{"formula": "HfTaW2Si2", "sg": "Fmm2, #42", "case": "(110) slab, 8.7 Å film", "xc": "HISS", "remark": "doubtful: it includes the strain energy of another functional's geometry", "surface energy σ [J m⁻²]": 2.62}